Computed values

Task: estimate the r²SCAN shifted to the HSE06 gap result for cubic Pb$_2$MgWO$_6$.
Answer: n$_∞$ 2.44, optical dielectric constant 5.97, real part of the complex refractive index at 589 nm 2.55, constringence 18, direct absorption onset at α = 1 μm⁻¹ 4.01 eV and theoretical E$_{onset}$ − E$_g$ 0.49 eV

Task: estimate the r²SCAN+U shifted to the HSE06 gap result for FeNbF$_6$ (space group P-1, no. 2).
Answer: n$_∞$ 1.57, optical dielectric constant 2.48, real part of the complex refractive index at 589 nm 1.63, long-wavelength birefringence 0.044, Δn at 589 nm 0.072 and direct absorption onset at α = 1 μm⁻¹ 2.32 eV